Relaxed structures from a DFT study of these cases:
- an N dangling bond (backed by two Si) with added H near the interface of Si3N4 on the polar faces of GaN
- an N dangling bond (backed by two Si) near the interface of Si3N4 on the polar faces of GaN

They can include metastable forms and reference structures, such as a clean host or a free molecule. Learned potentials proposed many of the starting structures, and made any amorphous part.

A periodic cell (Ga75H20N146Si50, charge +1), relaxed in HSE06:
291
Lattice="11.4786 0 0 -0.4415 11.4701 0 -0.2932 -0.2245 23.9293" pbc="T T T"
H 7.239 10.289 0.032
N 10.163 1.221 0.452
N 0.025 6.625 0.539
N 9.177 4.388 0.664
N 6.141 4.962 0.734
N 6.999 1.949 0.804
N 3.852 2.711 0.82
N 0.765 3.558 0.838
N 2.167 8.851 0.839
N 10.541 9.632 0.796
N 4.305 11.08 0.781
N 1.689 0.428 0.855
N 3.059 5.769 0.871
N 8.308 7.351 0.931
N 5.268 8.07 0.897
N 7.418 10.393 1.017
Ga 8.738 2.491 1.26
Ga 9.232 10.963 1.33
Ga 0.407 1.673 1.369
Ga 5.7 3.162 1.406
Ga 10.945 4.866 1.409
Ga 7.849 5.553 1.448
Ga 4.759 6.25 1.404
Ga 1.784 7.022 1.366
Ga 10.134 7.838 1.359
Ga 0.844 10.179 1.4
Ga 6.532 0.262 1.461
Ga 3.378 0.901 1.453
Ga 2.59 4.076 1.462
Ga 3.918 9.327 1.499
Ga 7 8.604 1.57
N 0.354 1.738 3.342
N 8.797 2.501 3.273
N 10.965 4.829 3.33
N 10.106 7.844 3.318
N 9.218 10.935 3.305
N 6.533 0.192 3.409
N 3.478 0.946 3.403
N 5.657 3.257 3.365
N 2.573 3.996 3.403
N 7.876 5.545 3.371
N 4.82 6.311 3.378
N 1.693 7.085 3.35
N 3.911 9.36 3.416
N 0.815 10.121 3.37
N 7.003 8.609 3.471
Ga 1.685 0.45 3.988
Ga 10.091 1.234 3.997
Ga 7.012 1.993 3.963
Ga 3.904 2.731 4.029
Ga 0.804 3.509 3.993
Ga 9.211 4.266 3.981
Ga 6.104 5.026 4.018
Ga 3.027 5.802 3.975
Ga -0.051 6.597 4.014
Ga 8.351 7.33 4.018
Ga 2.123 8.857 4.024
Ga 10.53 9.645 3.982
Ga 7.455 10.424 4.015
Ga 5.229 8.078 4.061
Ga 4.343 11.154 4.06
N 7.005 1.987 5.936
N 9.214 4.275 5.934
N 3.023 5.804 5.944
N 10.525 9.649 5.941
N 1.69 0.459 5.962
N 10.09 1.223 5.961
N 3.904 2.742 5.981
N 0.81 3.513 5.95
N 6.115 5.031 5.962
N -0.066 6.582 5.961
N 8.341 7.344 5.96
N 5.226 8.097 5.997
N 2.132 8.875 5.973
N 7.45 10.415 5.967
N 4.343 11.159 6.004
Ga 6.556 0.21 6.605
Ga 3.448 0.965 6.625
Ga 0.38 1.734 6.616
Ga 8.76 2.494 6.586
Ga 5.674 3.244 6.596
Ga 2.578 4.024 6.595
Ga 10.98 4.789 6.586
Ga 7.883 5.554 6.562
Ga 4.784 6.3 6.596
Ga 1.713 7.084 6.587
Ga 10.102 7.877 6.597
Ga 7.003 8.627 6.581
Ga 3.894 9.374 6.618
Ga 0.808 10.151 6.614
Ga 9.211 10.911 6.615
N 8.754 2.502 8.544
N 10.992 4.795 8.541
N 7.878 5.572 8.502
N 4.789 6.294 8.547
N 1.718 7.091 8.532
N 10.106 7.906 8.549
N 6.995 8.637 8.531
N 6.541 0.201 8.573
N 3.448 0.967 8.585
N 0.387 1.734 8.589
N 5.668 3.24 8.555
N 2.58 4.022 8.559
N 3.892 9.366 8.564
N 0.812 10.15 8.586
N 9.204 10.912 8.581
Ga 9.205 4.307 9.119
Ga -0.054 6.606 9.13
Ga 8.333 7.361 9.118
Ga 5.234 8.087 9.139
Ga 10.087 1.234 9.184
Ga 6.992 1.979 9.196
Ga 3.896 2.751 9.217
Ga 0.834 3.518 9.231
Ga 6.128 5.025 9.151
Ga 3.014 5.805 9.191
Ga 2.13 8.863 9.211
Ga 7.43 10.409 9.204
Ga 4.319 11.149 9.199
Ga 1.701 0.445 9.268
Ga 10.542 9.681 9.271
N 9.2 4.351 11.046
N 8.343 7.389 11.038
N 10.063 1.251 11.127
N 6.143 4.996 11.111
N 3.01 5.814 11.141
N -0.058 6.645 11.053
N 5.247 8.054 11.083
N 1.703 0.43 11.241
N 6.993 1.965 11.183
N 3.899 2.758 11.183
N 0.834 3.537 11.235
N 2.14 8.84 11.176
N 7.402 10.42 11.194
N 4.278 11.102 11.152
N 10.547 9.746 11.311
Ga 10.965 4.877 11.635
Ga 8.784 2.576 11.685
Ga 5.669 3.231 11.745
Ga 7.877 5.632 11.708
Ga 4.798 6.262 11.702
Ga 10.093 7.902 11.726
Ga 7 8.596 11.704
Ga 3.923 9.281 11.735
Ga 6.448 0.181 11.783
Ga 0.353 1.718 11.834
Ga 1.675 7.058 11.808
Ga 9.127 11.008 11.839
Ga 3.457 0.967 11.887
Ga 2.612 4.064 11.906
Ga 0.92 10.115 11.982
H 0.215 1.521 13.382
H 3.575 1.086 13.462
N 8.999 2.964 13.534
N 10.806 5.221 13.569
N 8.089 5.776 13.629
N 5.035 6.119 13.606
N 10.002 7.826 13.629
N 6.996 8.295 13.601
N 6.062 0.121 13.68
N 1.409 7.133 13.739
N 4.064 8.687 13.745
N 2.976 4.321 13.787
N 9.04 0.009 13.929
N 5.641 3.197 13.923
H -0.011 4.551 13.985
N 1.567 9.816 13.968
H 6.596 3.543 14.087
Si 9.18 4.588 14.067
Si 8.41 7.417 14.144
H 4.266 9.625 14.113
Si 5.509 7.627 14.188
Si -0.211 6.845 14.257
H 0.461 2.671 14.44
Si 4.567 4.682 14.359
Si 2.386 8.341 14.477
H 9.323 10.952 14.462
Si 5.824 1.524 14.681
Si 8.933 1.733 14.69
Si 6.992 11.225 14.662
N 0.558 3.432 15.116
Si 2.162 3.959 15.227
N 7.4 1.419 15.343
Si 0.868 10.566 15.259
N 1.464 0.781 15.508
N 9.236 4.332 15.731
N 10.65 10.608 15.702
N 3.289 2.73 15.786
N 10.146 1.85 15.913
N 5.707 7.65 15.902
N 8.486 7.842 15.858
N 6.633 10.173 15.935
N -0.369 6.787 16.011
N 4.709 4.787 16.102
Si 10.646 3.477 16.162
N 2.811 8.047 16.173
Si -0.138 0.763 16.307
N 4.916 0.831 16.351
Si 2.845 1.254 16.353
H 9.055 5.105 16.355
N 1.971 5.253 16.416
Si 7.064 8.566 16.441
Si 4.434 3.283 16.922
Si 9.824 7.57 16.897
Si 4.384 7.924 16.886
N 1.291 10.028 16.901
Si 5.421 10.805 17.029
Si 3.465 5.386 17.221
Si 0.505 5.754 17.159
Si -0.361 10.168 17.32
N 5.21 1.835 17.436
N 4.262 9.596 17.474
N -0.385 4.21 17.611
Si 2.518 9.165 17.599
H 6.826 6.061 17.82
N -0.159 0.281 18.021
N 2.404 1.415 17.956
N 10.31 8.89 17.959
N 9.416 6.422 18.084
N 4.08 6.701 18.097
N 6.929 0.091 18.219
N 3.533 3.972 18.206
N 7.087 8.765 18.158
H 1.74 0.737 18.302
H 8.78 2.117 18.628
N 0.608 6.742 18.593
Si 7.943 5.989 18.777
Si 7.422 10.325 18.933
Si 2.634 2.749 18.979
Si 10.075 3.877 19.043
Si 5.853 1.171 19.071
N 9.663 2.193 19.124
N 8.362 4.415 19.293
N 2.128 8.839 19.328
Si 10.571 6.504 19.379
Si 10.371 0.672 19.455
N 9.007 10.646 19.542
Si 6.507 8.104 19.727
Si 10.13 9.272 19.663
Si 4.277 6.283 19.827
N 4.955 -0.107 19.927
Si 1.607 7.256 19.939
N 1.264 3.036 19.988
N 3.755 2.277 20.146
N 6.325 2.514 20.084
N 5.421 4.915 20.147
N 10.922 4.972 20.077
N 7.501 6.834 20.238
N 2.571 5.85 20.26
N 9.893 7.753 20.328
N 4.895 7.921 20.268
N 6.649 9.726 20.335
Si 7.103 4.034 20.367
N 2.133 0.3 20.513
Si 1.104 4.657 20.632
N -0.009 9.861 20.605
Si 1.729 10.049 20.581
Si 4.865 3.371 20.684
Si 3.765 0.709 20.8
Si 4.78 9.712 20.817
Si 1.135 1.587 21.073
H -0.367 10.675 21.119
N 10.999 0.91 21.154
N 0.697 7.34 21.545
Si 8.689 7.342 21.477
H 0.161 8.206 21.503
N 3.145 9.871 21.671
Si 7.267 10.066 21.936
N 7.372 4.21 22.111
N 8.373 0.256 22.171
N 0.767 4.82 22.332
N 8.193 8.707 22.33
N 4.551 3.596 22.364
N 9.534 5.995 22.356
N 5.531 10.13 22.402
N 4.092 0.917 22.464
Si 9.814 1.234 22.527
N 1.69 2.295 22.542
N 10.137 3.006 22.52
H 5.55 6.079 22.528
H 7.592 0.768 22.598
Si -0.177 6.221 22.654
Si 8.972 4.354 22.815
Si 5.812 4.676 22.912
Si 3.446 2.391 23.029
Si 4.057 10.813 22.967
Si 0.387 3.337 23.051
H 1.93 8.631 23.749
H 10.182 9.393 23.707
H 5.019 7.906 23.81
H 7.964 7.295 23.853

A periodic cell (Ga75H20N146Si50, charge -1), relaxed in HSE06:
291
Lattice="11.4786 0 0 -0.4415 11.4701 0 -0.2932 -0.2245 23.9293" pbc="T T T"
H 7.245 10.305 0.021
N 10.162 1.233 0.445
N 0.03 6.632 0.542
N 9.186 4.407 0.683
N 6.996 1.969 0.826
N 3.84 2.717 0.824
N 0.762 3.569 0.833
N 6.138 4.986 0.762
N 2.167 8.859 0.836
N 10.538 9.638 0.791
N 4.306 11.088 0.771
N 1.685 0.434 0.867
N 3.057 5.779 0.89
N 8.307 7.36 0.93
N 5.266 8.081 0.898
N 7.418 10.404 1.009
Ga 8.743 2.502 1.246
Ga 10.136 7.841 1.35
Ga 9.231 10.976 1.315
Ga 6.527 0.272 1.442
Ga 3.381 0.907 1.438
Ga 0.403 1.685 1.355
Ga 5.688 3.179 1.397
Ga 10.952 4.878 1.411
Ga 4.759 6.262 1.411
Ga 1.78 7.031 1.364
Ga 0.841 10.183 1.392
Ga 2.585 4.08 1.456
Ga 7.849 5.563 1.455
Ga 3.918 9.342 1.489
Ga 7.001 8.617 1.559
N 0.354 1.744 3.337
N 8.8 2.507 3.271
N 10.968 4.834 3.336
N 10.106 7.847 3.315
N 9.22 10.939 3.299
N 6.533 0.195 3.4
N 3.478 0.949 3.398
N 5.653 3.264 3.366
N 2.57 4 3.404
N 7.877 5.55 3.379
N 4.818 6.318 3.386
N 1.691 7.09 3.353
N 3.91 9.364 3.411
N 0.814 10.122 3.366
N 7.004 8.613 3.464
Ga 7.012 1.997 3.948
Ga 1.685 0.453 3.978
Ga 10.091 1.238 3.991
Ga 3.902 2.734 4.024
Ga 0.803 3.511 3.994
Ga 9.213 4.268 3.98
Ga 6.104 5.029 4.018
Ga 3.025 5.805 3.974
Ga -0.052 6.601 4.016
Ga 8.351 7.335 4.017
Ga 2.123 8.861 4.021
Ga 10.529 9.648 3.976
Ga 7.455 10.429 4.007
Ga 5.23 8.084 4.057
Ga 4.344 11.159 4.053
N 7.007 1.986 5.926
N 9.215 4.274 5.933
N 3.023 5.803 5.944
N 10.526 9.645 5.936
N 1.688 0.456 5.955
N 10.092 1.221 5.955
N 3.903 2.741 5.975
N 0.81 3.51 5.951
N 6.116 5.031 5.961
N -0.066 6.581 5.963
N 8.342 7.343 5.96
N 5.227 8.094 5.992
N 2.131 8.873 5.969
N 7.453 10.413 5.959
N 4.343 11.158 5.997
Ga 6.56 0.209 6.6
Ga 3.447 0.964 6.62
Ga 0.38 1.73 6.619
Ga 8.761 2.491 6.585
Ga 5.674 3.241 6.592
Ga 2.578 4.022 6.599
Ga 10.98 4.786 6.592
Ga 7.883 5.55 6.566
Ga 4.784 6.297 6.6
Ga 1.714 7.082 6.594
Ga 10.103 7.876 6.603
Ga 7.003 8.624 6.581
Ga 3.895 9.37 6.614
Ga 0.809 10.149 6.616
Ga 9.214 10.909 6.613
N 8.757 2.494 8.537
N 5.668 3.234 8.542
N 10.993 4.787 8.542
N 7.879 5.561 8.503
N 4.789 6.284 8.547
N 1.719 7.084 8.535
N 6.996 8.626 8.524
N 6.548 0.194 8.56
N 3.447 0.963 8.573
N 0.387 1.726 8.589
N 2.58 4.015 8.557
N 10.108 7.9 8.551
N 3.893 9.354 8.551
N 0.814 10.141 8.584
N 9.212 10.905 8.572
Ga 9.206 4.297 9.131
Ga -0.053 6.597 9.141
Ga 8.333 7.351 9.124
Ga 5.233 8.077 9.147
Ga 10.086 1.224 9.195
Ga 6.992 1.977 9.196
Ga 3.9 2.746 9.223
Ga 0.836 3.51 9.243
Ga 6.127 5.011 9.166
Ga 3.015 5.795 9.205
Ga 2.134 8.856 9.223
Ga 7.44 10.397 9.199
Ga 4.32 11.138 9.184
Ga 1.704 0.436 9.274
Ga 10.545 9.676 9.288
N 8.343 7.371 11.036
N 10.063 1.237 11.131
N 9.203 4.336 11.053
N 6.142 4.974 11.116
N 3.007 5.797 11.148
N -0.058 6.63 11.058
N 5.244 8.037 11.08
N 4.28 11.087 11.115
N 1.706 0.415 11.237
N 6.995 1.961 11.16
N 3.9 2.749 11.174
N 0.833 3.523 11.236
N 2.146 8.829 11.177
N 7.423 10.393 11.167
N 10.551 9.735 11.316
Ga 6.468 0.162 11.742
Ga 8.778 2.559 11.702
Ga 10.966 4.861 11.657
Ga 7.873 5.615 11.721
Ga 4.799 6.24 11.723
Ga 10.09 7.89 11.735
Ga 6.996 8.58 11.708
Ga 0.355 1.702 11.841
Ga 5.665 3.206 11.802
Ga 1.676 7.048 11.821
Ga 3.932 9.277 11.756
Ga 3.473 0.951 11.871
Ga 2.613 4.045 11.936
Ga 9.126 10.997 11.879
Ga 0.929 10.101 12.01
H 3.608 1.071 13.436
H 0.231 1.499 13.384
N 8.976 2.94 13.548
N 6.102 0.04 13.573
N 10.808 5.195 13.586
N 8.094 5.759 13.631
N 5.02 6.081 13.615
N 9.993 7.806 13.628
N 6.982 8.256 13.59
N 1.397 7.135 13.738
N 4.061 8.672 13.74
N 2.96 4.271 13.805
N 9.052 -0.022 13.923
N 5.59 3.124 13.9
H -0.005 4.531 14.014
N 1.565 9.813 13.957
H 6.556 3.392 14.115
Si 9.17 4.562 14.079
H 4.271 9.603 14.131
Si 8.4 7.402 14.152
Si 5.494 7.592 14.201
Si -0.218 6.832 14.268
Si 4.558 4.631 14.394
H 0.469 2.643 14.473
Si 2.384 8.339 14.484
H 9.343 10.951 14.478
Si 6.976 11.178 14.615
Si 5.667 1.36 14.676
Si 8.872 1.705 14.717
N 0.564 3.401 15.149
N 7.318 1.354 15.287
Si 2.188 3.905 15.28
Si 0.917 10.601 15.262
N 1.545 0.802 15.533
N 9.224 4.316 15.741
N 10.69 10.646 15.676
N 4.659 0.448 15.898
N 10.133 1.831 15.908
N 3.369 2.755 15.868
N 5.695 7.64 15.907
N 8.466 7.849 15.853
N 6.594 10.164 15.911
N -0.396 6.784 16.014
N 4.7 4.829 16.116
Si 10.633 3.456 16.173
N 2.811 8.05 16.165
Si -0.074 0.799 16.291
Si 3.047 1.194 16.312
H 9.044 5.091 16.363
N 1.942 5.273 16.378
Si 7.036 8.586 16.437
Si 9.799 7.576 16.898
Si 4.379 7.929 16.902
N 1.292 10.015 16.897
Si 5.291 10.885 16.923
Si 4.548 3.323 17.046
Si 3.431 5.391 17.203
Si 0.495 5.75 17.151
Si -0.358 10.186 17.294
N 4.258 9.578 17.521
N 11.073 4.214 17.614
Si 2.527 9.17 17.603
N 5.548 2.298 17.776
N 2.562 1.363 17.948
H 6.805 6.041 17.853
N 10.301 8.906 17.934
N -0.141 0.298 18.008
N 9.394 6.426 18.089
N 4.046 6.705 18.098
N 6.876 0.088 18.162
N 3.433 4.039 18.221
N 7.096 8.75 18.152
H 1.949 0.653 18.316
H 8.764 2.133 18.618
N 0.601 6.746 18.587
Si 7.926 5.984 18.805
Si 7.379 10.345 18.874
Si 2.659 2.743 18.951
Si 5.934 1.305 19.055
N 9.651 2.2 19.112
Si 10.068 3.883 19.054
N 8.362 4.423 19.347
N 2.112 8.846 19.334
Si 10.367 0.678 19.421
Si 10.564 6.512 19.37
N 8.986 10.662 19.504
Si 10.116 9.295 19.637
Si 6.497 8.117 19.715
Si 4.27 6.273 19.813
N 4.984 -0.05 19.939
Si 1.603 7.266 19.937
N 1.248 3.026 19.956
N 10.923 4.984 20.08
N 3.711 2.347 20.226
N 5.425 4.907 20.177
N 2.558 5.866 20.285
N 7.499 6.858 20.254
N 9.897 7.772 20.316
N 4.893 7.925 20.262
N 6.644 9.746 20.313
N 6.387 2.471 20.361
Si 7.107 4.027 20.428
N 2.143 0.313 20.517
Si 1.117 4.654 20.608
N -0.019 9.883 20.589
Si 1.729 10.065 20.576
Si 4.893 3.361 20.744
Si 3.781 0.752 20.784
Si 4.786 9.765 20.779
Si 1.138 1.603 21.049
N 10.993 0.931 21.14
H -0.377 10.699 21.098
Si 8.691 7.374 21.466
H 0.149 8.227 21.504
N 0.692 7.366 21.555
N 3.147 9.875 21.67
Si 7.263 10.089 21.908
N 8.375 0.276 22.146
N 7.37 4.296 22.171
N 0.768 4.83 22.322
N 8.204 8.742 22.327
H 7.56 0.837 22.411
N 4.542 3.632 22.421
N 9.544 6.029 22.367
N 5.538 10.15 22.395
N 4.077 0.931 22.473
Si 9.81 1.254 22.493
N 1.672 2.303 22.54
N 10.121 3.03 22.526
H 5.509 6.121 22.569
Si -0.17 6.236 22.637
Si 8.971 4.395 22.831
Si 5.798 4.719 22.933
Si 4.056 10.824 22.942
Si 3.436 2.407 23.02
Si 0.379 3.35 23.037
H 1.93 8.637 23.745
H 10.173 9.395 23.701
H 7.966 7.295 23.85
H 5.014 7.912 23.809
